DFT results

CaSm2CF4 (R-3m, #166) by r²SCAN → calculated density 5.93 g/cm^3, decomposition energy (negative if stable) 3 meV per atom
Sr2LuTaO6 (C2/m, #12) by r²SCAN → calculated density 7.55 g/cm^3, decomposition energy (negative if stable) 5 meV per atom, cohesive energy 6.77 eV atom⁻¹